DFT results

SiZr2GeO8 [Pmm2], at 0.5 GPa by PBE+D3(BJ) => calculated minimum direct band gap 1.683 eV
Li4AgBr5 [I4/mmm] by B3LYP => calculated band gap 3.3 eV